ordered Cd0.2Mg0.6Hg0.2S0.8Te0.1Se0.1 [Pm, #6] was studied in PBEsol, where its mean interatomic distance between mercury and its 4 nearest neighbouring atoms equals 2.597 angstrom and its mean interatomic distance between magnesium and its 4 nearest neighbouring atoms equals 2.508 angstrom.